Formula, Symmetry, Functional, net magnetic moment μ [μB/atom]
Fe5SbO8, No. 5, PBE+U, 0.00
Co3Ni3Cd2N2, No. 99, DFT (PBEsol), 0.34